With r2SCAN meta-GGA, we obtain for an extra W atom in amorphous SiOₓ with x = 1.5 (charge 0, mean over cells) (remark: the glass is a bond-switching model) a net spin moment (at the start of migration) of 0.0 μB, a distance from W to its nearest atom (at the start of migration) of 2.08 Å and a strain energy of the glass (at the start of migration) of 6.00 eV.
Calculations on a Si atom (bonded to 3 N at 1.72 to 1.79 Å and 1 Si at 2.29 Å; bonded to the added Si; 6.2 Å into the amorphous Si3N4 from the interface) at interstitial Si (charge -2; 5.8 Å into the amorphous Si3N4 from the interface) in a stack of SiO2 on Si3N4 with HSE06 hybrid DFT (remark: one small model of the interface; includes a wider rearrangement of the stack; a bond of the stack has broken) yield an intrinsic-atomic-orbital (IAO) charge of Si (ground state) of 1.07 e.
With r2SCAN ΔSCF on r2SCAN+rVV10 geometries, we obtain for an S atom (bonded to H and C, and to Hf of the surface; accepting an H bond from O) of intact adsorbed EtSH on (001)-oriented monoclinic HfO2 after surface hydroxylation (7.6 × 10¹⁴ OH/cm² in bridging sites) (adsorption density 0.95 nm⁻²) (remark: its lab check passed, but had no case like this) a core-level S 2p3/2 binding energy (from the vacuum level of the adsorbate-free surface, calibrated to one measured line) of 169.00 eV.
Calculations on the decomposition of SiH3N(CH3)2* to SiH2N(CH3)2* + H* over Co/Si-terminated CoSi(100) in the presence of coadsorbed N(CH3)2 (3.4 nm⁻²) (surface cell area 1.17 nm²) with optB88-vdW//rev-vdW-DF2 (remark: the same calculation in rev-vdW-DF2 missed its lab check on clean surfaces' barriers; the layer rearranges into a higher form than its reference, and a lower one may exist) yield an energy of the transition state relative to the gas-phase reactant of -1.06 eV and an energy of the transition state less that on the clean surface, both relative to the gas of 0.82 eV.
Calculations on the dissociation of adsorbed N2H4 into adsorbed NH2NH and H on CO-precovered Mo(110) (7.1 CO per nm²) (surface cell area 1.12 nm²) with harmonic transition-state theory on r2SCAN+rVV10//rev-vdW-DF2 (remark: the same calculation in rev-vdW-DF2 missed its lab check on clean surfaces' barriers; any barrier to entering the layer is left out) yield a log10 of the reaction probability per collision from the gas (300 °C, if the layer doesn't block it) of 0.0.
Calculations on an O2_i molecule in a-In-Ga-Zn-O at an In:Ga:Zn atomic ratio of 1:3:2 (void-adjacent site whose q = 0 configuration is triplet O2 with neither O metal-bound) with r2SCAN meta-GGA (remark: a learned potential made the glass; not checked against measurements, and a related check on crystals missed; one site in one model) yield a transition level below conduction band (-1/-2) of 0.57 eV.
Calculations on an additional O atom in a-W64B20N16 (not ZPE-corrected, lowest-energy site of one cell, surrounding W atoms at 1.99, 2.19, 2.21 and 2.27 Å) with PBEsol on rescaled r2SCAN geometries (remark: not checked against measurements; a most stable site has a host atom moved to another place, and a lower one may have been missed; a learned potential made the glass) yield a solution energy at the most stable site (per atom, from triplet O2 gas) of -2.79 eV.
With r2SCAN meta-GGA, we obtain for the polar Pca2₁ phase of ZrO2 with 12.5 cat.% Sc and 6.25 cat.% W (zero external stress, single Zr26Sc4W2O64 SQS cell, lowest-lying free (unconstrained) switching path found, 32-f.u. cell) (remark: not checked against measurements) a switching barrier of 12.2 meV per formula unit.
Calculations on the gas-phase dissociation SeMe(NiPr2) → SeMe + NiPr2 with CCSD(T)//ωB97X-D3(BJ) (remark: not checked against measurements) yield a bond dissociation energy at 0 K of 2.02 eV.
Calculations on O vacancy with 2 added H atoms near the amorphous HfO2/amorphous SiO2 interface (d_int = 5.5 Å (in a-SiO2, from interface #1)) with HSE06 hybrid DFT (remark: one site in one model; not checked against measurements) yield a binding energy (positive if bound) relative to 2 free H atoms (charge +1 before and after) of 4.06 eV, a binding energy (positive if bound) relative to 2 free H atoms (charge 0 before and after) of 4.27 eV, a binding energy (positive if bound) relative to 2 free H atoms (Fermi level at mid-gap of amorphous HfO2) of 4.27 eV and a binding energy (positive if bound) relative to 2 free H atoms (Fermi level at the CBM of amorphous HfO2) of 4.27 eV.
With HSE06 hybrid DFT, we obtain for a near-interface oxygen vacancy in the a-Al2O3/ZnO(11-20) stack (at a depth of 4.2 Å in amorphous Al2O3 from interface 1, 3-fold coordinated by Al) (remark: one site in one model; one charge is only metastable; this method missed its lab check) a transition level above valence band of ZnO (+1/0) of 3.52 eV, a transition level below conduction band of ZnO (+1/0) of -0.99 eV, a transition level above valence band of amorphous Al2O3 (+1/0) of 3.52 eV and a transition level below conduction band of amorphous Al2O3 (+1/0) of 1.92 eV.
With LDA + Landauer transport, we obtain for Mn-for-Si substitution at the Σ5 (310)[001] STGB of fluorite-structured CoSi2 (1.12 solute atoms/nm²) (remark: the same calculation in r2SCAN missed its lab check on pure metals' clean boundaries; a lower structure may exist; what a magnetic solute adds depends strongly on the functional; may not be converged) a specific resistance added to the clean boundary's of 0.24 fΩ m², a specific resistance of 2.44 fΩ m², a mean electron reflection probability of 66.5 % and a Landauer conductance per area of 0.2720 ×10¹⁵ S/m².
With r2SCAN ΔSCF on HSE06 geometries, we obtain for an O atom (bonded to 2 Si at 1.61 Å with an angle of 140°; 3.6 Å from the defect's centre; 3.0 Å into the amorphous SiO2 from the interface) at a Si dangling bond (backed by three Si, a centre of the Pb family) with added SH (charge 0; 0.3 Å into the amorphous SiO2 from the interface) in a stack of SiO2 on Si(001) (model 3) (remark: atoms' shifts narrowly missed their lab check; one small model of the interface) a core-level O 1s binding-energy shift (relative to the mean line inside the amorphous SiO2 without the defect) of -0.36 eV.
With transition-state theory on RPBE//r2SCAN+rVV10, we obtain for the reaction O-WF5* + H2S → O-WF4(SH)* + HF (co-reactant's ligand exchange; following O-H* + WF6 → O-WF5* + HF; the grafted W is bonded to one O of the surface) on α-cristobalite SiO2(101) with 4.9 single silanols per nm² (1.63 nm² cell) (remark: r2SCAN+rVV10 missed its lab check on barriers; a higher saddle may lie on the way) a log10 of the rate of crossing the barrier in s⁻¹ (from the gas at 1 Torr, per free site, 100 °C) of -19.2, a log10 of the rate of crossing the barrier in s⁻¹ (from the gas at 1 Torr, per free site, 200 °C) of -15.2, a log10 of the rate of crossing the barrier in s⁻¹ (from the gas at 1 Torr, per free site, 300 °C) of -12.6 and a log10 of the rate of crossing the barrier in s⁻¹ (from the gas at 1 Torr, per free site, 400 °C) of -10.8.
Calculations on Na on Al's site in Al2SbAs (P-4m2) (an ordered alloy) with DD-RSH-CAM (remark: may be too deep) yield a zero phonon line (electron capture at charge -1) of 0.50 eV, a relaxation energy (electron capture at charge -1) of 0.21 eV, a mean phonon energy (electron capture at charge -1) of 33 meV, a lower bound on the Huang Rhys factor (electron capture at charge -1) of 6.5, a classical barrier to nonradiative capture (electron capture at charge -1) of 0.10 eV and an emission peak if radiative (electron capture at charge -1) of 0.29 eV.
With r2SCAN with a full core hole, we obtain for an O atom (neighbours In at 2.05 Å (which has 6 O), In at 2.05 Å (5 O), In at 2.15 Å (6 O)) in In2O3 in the amorphous phase (defect-free, melt-quenched sample 6, broadened by 1 eV, energy scale aligned to the experimental peak of ZnO) (remark: such values missed their lab check; a learned potential made the glass) an onset of the O K-edge absorption (where the cross-section reaches 0.25 Mb) of 531.13 eV, a centroid of the O K-edge absorption (over 528 to 548 eV) of 538.30 eV, a peak energy of the O K-edge absorption (1st of 3 peaks) of 533.3 eV, a peak energy of the O K-edge absorption (2nd of 3 peaks) of 537.6 eV and a peak energy of the O K-edge absorption (3rd of 3 peaks) of 542.6 eV.
With r2SCAN+rVV10, we obtain for the polar Pca2₁ phase of Hf0.5Zr0.5O2 with 6.25 cat.% Mg and 12.5 cat.% Ta (zero stress, single Hf13Zr13Ta4Mg2O64 SQS, single domain, axis 1 ∥ long axis, axis 3 ∥ P (fluorite reference)) a clamped-ion piezoelectric constant e33 of 0.61 C/m², an internal-strain part of the piezoelectric constant e33 of -2.16 C/m² and a clamped-ion elastic constant C33 of 444 GPa.
Calculations on interstitial B near the interface of amorphous Al2O3 on amorphous InGa3Zn2O8 (1.4 Å into the amorphous InGa3Zn2O8 from interface 2, bonded to 4 O at charge +3, bonded to 1 Ga + 2 O at charge +1, Fermi level at the VBM of amorphous InGa3Zn2O8, against α-rhombohedral B) with HSE06 hybrid DFT (remark: one site in one model; includes a wider rearrangement of the stack; not converged with the cell's size; an unsure charge correction; its depth differs with its charge; not checked against measurements) yield a formation energy (charge +3) of -10.61 eV.
With LAK on r2SCAN+rVV10 geometries, we obtain for W-doped 2H-MoSe2 (P63/mmc) with 4.17% of Mo sites substituted (6.7×10²⁰ cm⁻³) (layered bulk, periodic dopants (q = 0), undoped r2SCAN+rVV10 cell, w/o SOC) (remark: the same calculation in HSE06 missed its lab check) a computed change in the band gap on doping (between the host-like band edges) of 0.004 eV.
Calculations on a complex of Mn replacing Ga and interstitial N in wurtzite GaN (charge +1, spin 2, about Cs symmetry, nucleus: N with 1 N at 1.27 Å, 2 Ga at 2.01 Å and 1 Mn at 2.03 Å, part of the defect, 2.03 Å from the atom with the most spin) with HSE06 hybrid DFT (remark: a state with opposed spins is lower; not HSE06's ground state) yield a net p spin on the atom (in its PAW sphere) of 0.115 electrons.
Calculations on an O atom (neighbours Ga at 1.83 Å (which has 4 O), Ga at 1.88 Å (4 O), Ga at 2.11 Å (5 O)) in gallium zinc oxide (amorphous, 1 Ga per 1 Zn) (defect-free, melt-quenched sample 7, broadened by 1 eV, energy scale aligned to the experimental peak of ZnO) with r2SCAN with half a core hole (remark: such values missed their lab check; a learned potential made the glass) yield an onset of the O K-edge absorption (where the cross-section reaches 0.25 Mb) of 532.60 eV, a centroid of the O K-edge absorption (over 528 to 548 eV) of 539.00 eV, a peak energy of the O K-edge absorption (1st of 3 peaks) of 535.7 eV, a peak energy of the O K-edge absorption (2nd of 3 peaks) of 540.4 eV and a peak energy of the O K-edge absorption (3rd of 3 peaks) of 545.4 eV.
Calculations on Pd diffusing by the vacancy mechanism in MoSi2 (I4/mmm, No. 139) (Mo-site substitutional–vacancy pair, vacancy also on the Mo site) with PBEsol on r2SCAN geometries (remark: not checked against measurements; an upper bound; activation energies built on it missed their lab check) yield a migration barrier (within the (001) plane) of 6.17 eV, a upper bound on the migration barrier (in all three dimensions) of 7.13 eV and a top of the highest hop in which the guest moves (above the lowest guest-vacancy pair) of 4.88 eV.
With HSE06 hybrid DFT, we obtain for vanadium replacing Zr in monoclinic ZrO2 (overall spin moment 0 μB when the defect charge is +1, 1 μB when it is 0) (remark: such barriers missed their lab check, and real ones can be far lower) a Marcus capture barrier (electron capture at charge +1) of 1.17 eV.
With HSE06 hybrid DFT, we obtain for a complex of Hf replacing Y and an Y monovacancy in C-type Y2O3 (minimum-energy configuration at every charge state) (remark: not checked against measurements) a relaxation volume (charge -2, Fermi level at the valence band top) of 2.9 Å³, a relaxation volume (charge -2, Fermi level at the conduction band bottom) of -6.4 Å³, a slope of the formation energy with tensile biaxial strain in the (001) plane (charge -2, Fermi level at the valence band top, minimum over orientations) of -58 meV/%, a slope of the formation energy with tensile biaxial strain in the (001) plane (charge -2, Fermi level at the valence band top, maximum over orientations) of -2 meV/%, a slope of the formation energy with tensile strain under uniaxial stress along [110] (charge -2, Fermi level at the valence band top, minimum over orientations) of -64 meV/% and a slope of the formation energy with tensile strain under uniaxial stress along [110] (charge -2, Fermi level at the valence band top, maximum over orientations) of 46 meV/%.
Calculations on the reaction Hf(CH3)3* + F* + Al(CH3)3(g) → Hf(CH3)4* + AlF(CH3)2(g) at a top Hf atom (originally bonded to 6 F) on HfF4 surface with (-111) orientation (1.78 nm² surface cell) with ωB97M-V//r2SCAN+rVV10 (remark: not checked against measurements) yield a reaction energy of the ligand's uptake of 1.03 eV.
Calculations on Rh replacing Pt in PtAl2 (Fm-3m, No. 225) with r2SCAN meta-GGA (remark: not checked against measurements) yield a solution energy (against bulk Rh and bulk Pt) of 0.81 eV.
With DD-PBE0 on HSE06 geometries, we obtain for B on Si's site next to Cl on C's site in 4H-SiC (P63mc) (4H polytype, charge -1, spin 1/2, on the hexagonal site of C and the quasi-cubic site of Si, about C1 symmetry, nucleus: Si with 4 C at 1.88 to 1.89 Å, 2.68 Å from the atom with the most spin) (remark: rough, as it's sensitive to the k-mesh; the isotropic part lacks core polarization) an isotropic ²⁹Si hyperfine coupling a of -33.6 MHz and an axial ²⁹Si hyperfine coupling b (A∥ = a + 2b) of -1.37 MHz.
With RPBE, we obtain for diffusion of the interstitial H along the coincidence interface of Al3Sc(111) with Ru(0001) (commensurate 3:13 supercell, rotated 16.1°, with Ru strained 2.7%/2.7%) (remark: the same calculation in r2SCAN missed its lab check; an idealized interface) a segregation energy from the same defect in bulk Al3Sc (negative if bound) of -0.61 eV.
Calculations on N on O's site next to Zr on Al's site in α-Al2O3 (R-3c) (charge 0, C1 symmetry, atom: the defect's N, with 3 Al and 1 Zr as neighbours) with r2SCAN meta-GGA yield an on-site force constant (stiffest axis, with all other atoms held) of 41.8 eV/Å², an on-site force constant (middle axis, with all other atoms held) of 28.0 eV/Å² and an on-site force constant (softest axis, with all other atoms held) of 14.4 eV/Å².
Calculations on tetragonal P42/nmc Hf0.25Zr0.75O2 with Sc substituting 12.5% of the cation sites and charge-compensating vacancies on 3.12% of the O sites (0 GPa, Zr21Hf7Sc4O62 quasirandom supercell, single configuration) with HSE06 hybrid DFT (remark: the same calculation in r2SCAN+rVV10 missed its lab check) yield a mean static permittivity (at fixed strain) of 39.6, a lowest principal static permittivity (at fixed strain) of 21.9, a middle principal static permittivity (at fixed strain) of 42.5 and a highest principal static permittivity (at fixed strain) of 54.4.
Calculations on atomic C adsorbed on Ir(211) precovered with 5.5 O per nm² (1.09 nm² cell) with rev-vdW-DF2 (remark: this method missed its lab check on clean surfaces) yield a formation energy (against CH4(g) and H2(g)) of 1.46 eV and a change in adsorption energy from the clean surface (positive if weaker) of 0.19 eV.
With r2SCAN+rVV10, we obtain for a C atom (in C8H24N4Zr; bonded to 3 H and N; one of 8 alike) of reacted Zr(NMe2)4 (split into C4H12F2N2Zr (with F2 from the slab, with no bond to the surface) and 2 × C2H6N (on Si)) on fluorine-passivated Si(100)-2×1 surface with a single F on every dimer atom (adsorption density 0.85 nm⁻²) (remark: other products may be lower) a shortest bond length C-H of 1.09 Å, a longest bond length C-H of 1.10 Å, a bond length C-N of 1.44 Å and a height above the adsorbate-free surface's top heavy atom of 1.8 Å.